Computed values

aqueous cleavage of the Si-C bond of SiF3-CH2F (a cluster model of a low-k film, as made or after a plasma) by OH⁻, 3 extra explicit H2O, [etchant] = 1 M, associative pathway by ωB97M-V/SMD//B3LYP-D4 (remark: this method missed its lab check) → electronic energy of the reactant complex relative to the separated reactants -21.1 kJ/mol, electronic energy of the intermediate relative to the separated reactants (adduct) -161.2 kJ/mol, electronic energy of the second transition state relative to the separated reactants (Si-O forms, Si-C breaks and H transfer) -17.9 kJ/mol, electronic energy of the product complex relative to the separated reactants -260.5 kJ/mol
the aqueous cleavage of the Si-H bond of Si(OH)-H on an edge of a ten-atom cage cut from silicon and capped with H, as on a (100) face (a cluster model of silicon) by water (helped by NH3), 3 further explicit waters, etchant at 1 mol/L, associative path by ωB97M-V/SMD//B3LYP-D4 (remark: this method missed its lab check) → electronic energy of the reactant complex relative to the separated reactants -52.6 kJ/mol, electronic energy of the first transition state relative to the separated reactants (Si-O forms and H transfer) -14.3 kJ/mol, electronic energy of the first intermediate relative to the separated reactants (adduct) -34.1 kJ/mol, electronic energy of the second intermediate relative to the separated reactants (with the bond broken and a new group on the center) -2.2 kJ/mol, electronic energy of the third transition state relative to the separated reactants (H transfer) 3.3 kJ/mol, electronic energy of the product complex relative to the separated reactants -105.5 kJ/mol
aqueous cleavage of the Ge-Ge bond of Ge(OGeH3)2(GeH3)-GeH3 (a cluster model of germanium under its native oxide) by HF, 3 extra explicit H2O, [etchant] = 1 M, associative pathway by ωB97M-V/SMD//B3LYP-D4 (remark: this method missed its lab check) → electronic energy of the reactant complex relative to the separated reactants -47.0 kJ/mol, electronic energy of the first transition state relative to the separated reactants (Ge-F forms and 2 H transfers) 8.3 kJ/mol, electronic energy of the first intermediate relative to the separated reactants (adduct) -8.2 kJ/mol, electronic energy of the second intermediate relative to the separated reactants (with the bond broken and a new group on the center) 53.4 kJ/mol, electronic energy of the third transition state relative to the separated reactants (H transfer) 65.7 kJ/mol, electronic energy of the product complex relative to the separated reactants -60.2 kJ/mol
aqueous cleavage of the Si-O bond of Si(NH2)3-OSiH3 (a cluster model of silicon oxynitride) by HO2⁻ (keeping its O-O bond), 3 extra explicit H2O, [etchant] = 1 M, associative pathway by ωB97M-V/SMD//B3LYP-D4 (remark: this method missed its lab check) → electronic energy of the reactant complex relative to the separated reactants -41.6 kJ/mol, electronic energy of the first transition state relative to the separated reactants (Si-O forms and H transfer) -13.5 kJ/mol, electronic energy of the first intermediate relative to the separated reactants (adduct) -62.1 kJ/mol, electronic energy of the second transition state relative to the separated reactants (H transfer) -52.9 kJ/mol, electronic energy of the second intermediate relative to the separated reactants (adduct) -80.9 kJ/mol, electronic energy of the third transition state relative to the separated reactants (Si-O forms) -25.5 kJ/mol
aqueous reaction in which the HO2⁻ anion oxidizes the germanium–silicon bond of the SiGe model cluster GeH2(SiH3)-SiH3, reactants plus 4 explicit H2O, etchant conc. 1 M, multistep oxidative route by ωB97M-V/SMD//B3LYP-D4 (remark: this method missed its lab check) → electronic energy of the reactant complex relative to the separated reactants -22.7 kJ/mol, electronic energy of the first transition state relative to the separated reactants (Si-O forms) -19.5 kJ/mol, electronic energy of the first intermediate relative to the separated reactants (with the bond whole) -35.4 kJ/mol, electronic energy of the second transition state relative to the separated reactants (Ge-Si breaks) -7.9 kJ/mol, electronic energy of the second intermediate relative to the separated reactants (with the bond broken and nothing in its place) -33.0 kJ/mol, electronic energy of the third transition state relative to the separated reactants (Ge-O forms, O-O breaks and H transfer) -4.3 kJ/mol
Si–N bond-breaking reaction in the etching of SiCN by aqueous HF2⁻ with NH4⁺, modeled by the Si(CH3)2(NH2)-NHSiH3 cluster, 3 extra explicit H2O, [preassociated etchant] = 1 M, associative mechanism by ωB97M-V/SMD//B3LYP-D4 (remark: this method missed its lab check) → electronic energy of the reactant complex relative to the separated reactants -68.5 kJ/mol, electronic energy of the first transition state relative to the separated reactants (Si-F forms) -40.4 kJ/mol, electronic energy of the first intermediate relative to the separated reactants (adduct) -91.4 kJ/mol, electronic energy of the second transition state relative to the separated reactants (H transfer) -52.2 kJ/mol, electronic energy of the second intermediate relative to the separated reactants (adduct) -59.8 kJ/mol, electronic energy of the third transition state relative to the separated reactants (Si-N breaks) -49.7 kJ/mol
aqueous cleavage of the Si-O bond of Si(C(CH3)3)(OH)2-OSiH3 (a cluster model of a low-k film or a silane's monolayer) by water (helped by H3PO4), 3 extra explicit H2O, [etchant] = 1 M, associative pathway by ωB97M-V/SMD//B3LYP-D4 (remark: this method missed its lab check) → electronic energy of the reactant complex relative to the separated reactants -45.4 kJ/mol, electronic energy of the first transition state relative to the separated reactants (Si-O forms and 2 H transfers) 35.9 kJ/mol, electronic energy of the intermediate relative to the separated reactants (adduct) 36.2 kJ/mol, electronic energy of the product complex relative to the separated reactants -31.5 kJ/mol
aqueous-phase reaction of OH⁻ and N(CH3)4⁺ with the silicon cluster model SiH(OH)2-SiH3 that breaks the Si–Si bond, 3 extra explicit H2O, [preassociated etchant] = 1 M, associative mechanism by ωB97M-V/SMD//B3LYP-D4 (remark: this method missed its lab check) → electronic energy of the reactant complex relative to the separated reactants -83.3 kJ/mol, electronic energy of the first intermediate relative to the separated reactants (adduct) -70.2 kJ/mol, electronic energy of the second transition state relative to the separated reactants (Si-Si breaks) -66.3 kJ/mol, electronic energy of the second intermediate relative to the separated reactants (with the bond broken and a new group on the center) -99.7 kJ/mol, electronic energy of the third transition state relative to the separated reactants (H transfer) -83.4 kJ/mol, electronic energy of the product complex relative to the separated reactants -188.1 kJ/mol
solution-phase Si-Si bond oxidation of Si(SiH3)F2-SiH3 (Si cluster model, oxidizer: H2O2, solvent: water), microsolvated with 1 extra H2O, 1 mol·L⁻¹ etchant, oxidation in several steps by ωB97M-V/SMD//B3LYP-D4 (remark: this method missed its lab check) → electronic energy of the reactant complex relative to the separated reactants -26.7 kJ/mol, electronic energy of the first transition state relative to the separated reactants (Si-O forms) 24.6 kJ/mol, electronic energy of the first intermediate relative to the separated reactants (adduct) 19.7 kJ/mol, electronic energy of the second transition state relative to the separated reactants (H transfer) 41.9 kJ/mol, electronic energy of the second intermediate relative to the separated reactants (adduct) 15.9 kJ/mol, electronic energy of the product complex relative to the separated reactants -585.7 kJ/mol
aqueous oxidation of the Si-Si bond of SiH(OSiH3)2-SiH3 (a cluster model of silicon's native oxide) by H2SO5, one-step oxidation mechanism, with 3 additional explicit waters, etchant as a preformed complex at 1 M by ωB97M-V/SMD//B3LYP-D4 (remark: this method missed its lab check) → electronic energy of the reactant complex relative to the separated reactants -31.2 kJ/mol, electronic energy of the transition state relative to the separated reactants (2 Si-O bonds form, Si-Si breaks, O-O breaks and 2 H transfers) 43.6 kJ/mol, electronic energy of the product complex relative to the separated reactants -597.4 kJ/mol
Al–N oxidation by H2O2(aq) in AlN modeled as the Al(OH)2(H2O)-NH2 cluster, reactants plus 3 explicit H2O, etchant conc. 1 M, multistep oxidative route by ωB97M-V/SMD//B3LYP-D4 (remark: this method missed its lab check; includes the metal's uptake of water; the metal may hold too few waters) → electronic energy of the reactant complex relative to the separated reactants -67.6 kJ/mol, electronic energy of the first transition state relative to the separated reactants (Al-O forms and 2 H transfers) 9.5 kJ/mol, electronic energy of the intermediate relative to the separated reactants (with the bond whole and a new group other than water on the metal) -54.8 kJ/mol, electronic energy of the product complex relative to the separated reactants -154.6 kJ/mol
HF attack on a Ge(OH)3-OSiH3 cluster representing oxidized SiGe with Ge–O bond rupture in aqueous medium, 4 extra explicit H2O, [etchant] = 1 M, associative pathway by ωB97M-V/SMD//B3LYP-D4 (remark: this method missed its lab check) → electronic energy of the reactant complex relative to the separated reactants -46.3 kJ/mol, electronic energy of the first transition state relative to the separated reactants (Ge-F forms) -31.5 kJ/mol, electronic energy of the first intermediate relative to the separated reactants (adduct) -62.8 kJ/mol, electronic energy of the second transition state relative to the separated reactants (H transfer) -46.1 kJ/mol, electronic energy of the second intermediate relative to the separated reactants (adduct) -53.0 kJ/mol, electronic energy of the third transition state relative to the separated reactants (Ge-O breaks) -42.2 kJ/mol
aqueous cleavage of the Si-O bond of Si-OH at a corner of the cube Si8O12, whose other corners bear H (a cluster model of SiO2) by acid hydrolysis with H3O⁺, 3 extra explicit H2O, [etchant] = 1 M, associative pathway by ωB97M-V/SMD//B3LYP-D4 (remark: this method missed its lab check; probably too high, as the hydronium must stay beside the bond) → electronic energy of the reactant complex relative to the separated reactants -31.1 kJ/mol, electronic energy of the first transition state relative to the separated reactants (Si-O forms and 2 H transfers) 28.3 kJ/mol, electronic energy of the intermediate relative to the separated reactants (adduct) 19.0 kJ/mol, electronic energy of the second transition state relative to the separated reactants (Si-O breaks and 2 H transfers) 27.9 kJ/mol, electronic energy of the product complex relative to the separated reactants -33.4 kJ/mol
Si-N bond cleavage in SiF3-N(SiH3)2 (silicon nitride cluster model) by CH3COOH in water, 3 extra explicit H2O, [etchant] = 1 M, associative pathway by ωB97M-V/SMD//B3LYP-D4 (remark: this method missed its lab check) → electronic energy of the reactant complex relative to the separated reactants -29.1 kJ/mol, electronic energy of the first intermediate relative to the separated reactants (adduct) -52.4 kJ/mol, electronic energy of the second transition state relative to the separated reactants (H transfer) -51.5 kJ/mol, electronic energy of the second intermediate relative to the separated reactants (adduct) -58.6 kJ/mol, electronic energy of the third transition state relative to the separated reactants (2 H transfers) -13.4 kJ/mol, electronic energy of the third intermediate relative to the separated reactants (adduct) -56.2 kJ/mol
acidic Sc–N hydrolysis (cluster: ScCl2(H2O)-NHSc(OH)2(H2O), model for: ScN, etchant: aq. H3O⁺), extra explicit H2O: 3, etchant: 1 mol/L, reaction type: hydrolysis by ωB97M-V/SMD//B3LYP-D4 (remark: this method missed its lab check; includes the metal's uptake of water; the metal may hold too few waters; forms with a further bridge, which can be much lower, were left out) → electronic energy of the reactant complex relative to the separated reactants -216.7 kJ/mol, electronic energy of the transition state relative to the separated reactants (Sc-N breaks and 2 H transfers) -151.9 kJ/mol, electronic energy of the product complex relative to the separated reactants -252.0 kJ/mol
the aqueous cleavage of the Si-C bond of Si(OH)3-C6H5 (a cluster model of a low-k film, as made or after a plasma) by water, 3 further explicit waters, in pure water, direct path with no adduct by ωB97M-V/SMD//B3LYP-D4 (remark: this method missed its lab check) → electronic energy of the reactant complex relative to the separated reactants -47.5 kJ/mol, electronic energy of the transition state relative to the separated reactants (Si-O forms, Si-C breaks and 4 H transfers) 115.8 kJ/mol, electronic energy of the product complex relative to the separated reactants -134.6 kJ/mol
silicon–chlorine bond cleavage by HF in aqueous media on a halogen-etched silicon surface modeled as a Si(SiH3)3–Cl cluster, 4 extra explicit H2O, [etchant] = 1 M, associative pathway by ωB97M-V/SMD//B3LYP-D4 (remark: this method missed its lab check) → electronic energy of the reactant complex relative to the separated reactants -30.1 kJ/mol, electronic energy of the first transition state relative to the separated reactants (Si-F forms and H transfer) -26.8 kJ/mol, electronic energy of the intermediate relative to the separated reactants (adduct) -58.4 kJ/mol, electronic energy of the second transition state relative to the separated reactants (Si-Cl breaks) -42.0 kJ/mol, electronic energy of the product complex relative to the separated reactants -76.7 kJ/mol
bond-breaking attack by aqueous H2O2, whose O–O bond stays intact, on the Zr–O bond of the Zr-silicate model cluster Zr(OSiH3)2(OH)–OSiH3, with 3 extra explicit water molecules and 1 M etchant, route where the new group first attaches to the metal by ωB97M-V/SMD//B3LYP-D4 (remark: this method missed its lab check; includes the metal's uptake of water; the metal may hold too few waters; forms with a further bridge, which can be much lower, were left out) → electronic energy of the reactant complex relative to the separated reactants -103.3 kJ/mol, electronic energy of the first transition state relative to the separated reactants (Zr-O forms) -77.3 kJ/mol, electronic energy of the first intermediate relative to the separated reactants (with the bond whole and a new group other than water on the metal) -102.9 kJ/mol, electronic energy of the second transition state relative to the separated reactants (2 H transfers) -63.5 kJ/mol, electronic energy of the second intermediate relative to the separated reactants (with the bond whole and a new group other than water on the metal) -97.5 kJ/mol, electronic energy of the third transition state relative to the separated reactants (2 H transfers) -83.3 kJ/mol
aqueous cleavage of the Sn-O bond of Sn(OH)3-OIn(OH)2(H2O) (a cluster model of an oxide of In, Ga, Zn or Sn, such as IGZO or ITO) by oxalic acid, with 3 extra explicit water molecules and 1 M etchant, route where the new group first attaches to the metal by ωB97M-V/SMD//B3LYP-D4 (remark: this method missed its lab check; includes the metal's uptake of water; the metal may hold too few waters; forms with a further bridge, which can be much lower, were left out) → electronic energy of the reactant complex relative to the separated reactants -124.6 kJ/mol, electronic energy of the first transition state relative to the separated reactants (Sn-O forms) -120.1 kJ/mol, electronic energy of the intermediate relative to the separated reactants (with the bond whole and a new group other than water on the metal) -198.9 kJ/mol, electronic energy of the second transition state relative to the separated reactants (Sn-O breaks and H transfer) -105.0 kJ/mol, electronic energy of the product complex relative to the separated reactants -172.6 kJ/mol
cleavage of the Si(OH)2-Si back bond (the Si-Si bond) by aqueous OH⁻ and N(CH3)4⁺ on an edge of a ten-atom Si cluster capped with H, representing a Si(100) face, 3 extra explicit H2O, [preassociated etchant] = 1 M, associative mechanism by ωB97M-V/SMD//B3LYP-D4 (remark: this method missed its lab check) → electronic energy of the reactant complex relative to the separated reactants -100.6 kJ/mol, electronic energy of the first transition state relative to the separated reactants (Si-O forms) -44.4 kJ/mol, electronic energy of the first intermediate relative to the separated reactants (adduct) -89.4 kJ/mol, electronic energy of the second transition state relative to the separated reactants (Si-Si breaks) -84.7 kJ/mol, electronic energy of the second intermediate relative to the separated reactants (with the bond broken and a new group on the center) -123.7 kJ/mol, electronic energy of the third transition state relative to the separated reactants (H transfer) -94.4 kJ/mol
aqueous H2O2 etch step on an oxidized Ta nitride surface (cluster TaO(OH)2-NHTaO(OH)2, Ta-N bond broken, O-O bond kept), with 3 extra explicit water molecules and 1 M etchant, route where the new group first attaches to the metal by ωB97M-V/SMD//B3LYP-D4 (remark: this method missed its lab check; includes the metal's uptake of water; the metal may hold too few waters; forms with a further bridge, which can be much lower, were left out) → electronic energy of the reactant complex relative to the separated reactants -184.3 kJ/mol, electronic energy of the first transition state relative to the separated reactants (Ta-O forms) -173.5 kJ/mol, electronic energy of the first intermediate relative to the separated reactants (with the bond whole and a new group other than water on the metal) -190.9 kJ/mol, electronic energy of the second intermediate relative to the separated reactants (with the bond whole and a new group other than water on the metal) -192.6 kJ/mol, electronic energy of the third transition state relative to the separated reactants (Ta-N breaks) -147.3 kJ/mol
Si(CH3)F2-OSiH3 + H2O reaction (aqueous, H3PO4-assisted, Si-O cleavage, low-k OSG cluster model), 3 extra explicit H2O, [etchant] = 1 M, associative pathway by ωB97M-V/SMD//B3LYP-D4 (remark: this method missed its lab check) → electronic energy of the reactant complex relative to the separated reactants -31.1 kJ/mol, electronic energy of the first transition state relative to the separated reactants (Si-O forms) -11.6 kJ/mol, electronic energy of the first intermediate relative to the separated reactants (adduct) -15.8 kJ/mol, electronic energy of the second transition state relative to the separated reactants (H transfer) 8.6 kJ/mol, electronic energy of the second intermediate relative to the separated reactants (adduct) 7.7 kJ/mol, electronic energy of the third transition state relative to the separated reactants (Si-O breaks and H transfer) 7.5 kJ/mol
Ta–N bond breaking by OH⁻(aq) in the TaO(OH)2-NHTaO(OH)2 cluster model of an oxidized Ta nitride surface, extra explicit H2O: 3, etchant: 1 mol/L, reaction type: hydrolysis by ωB97M-V/SMD//B3LYP-D4 (remark: this method missed its lab check; includes the metal's uptake of water; the metal may hold too few waters; forms with a further bridge, which can be much lower, were left out) → electronic energy of the reactant complex relative to the separated reactants -268.8 kJ/mol, electronic energy of the transition state relative to the separated reactants (Ta-N breaks) -218.9 kJ/mol, electronic energy of the product complex relative to the separated reactants -296.9 kJ/mol
Ge-Ge bond scission of the Ge model cluster GeH2(OH)-GeH3 by H3O⁺-mediated acid hydrolysis in water, extra explicit H2O: 3, etchant: 1 mol/L, pathway: direct, no adduct by ωB97M-V/SMD//B3LYP-D4 (remark: this method missed its lab check; probably too high, as the hydronium must stay beside the bond) → electronic energy of the reactant complex relative to the separated reactants -44.6 kJ/mol, electronic energy of the transition state relative to the separated reactants (Ge-O forms, Ge-Ge breaks and H transfer) 130.0 kJ/mol, electronic energy of the product complex relative to the separated reactants -36.7 kJ/mol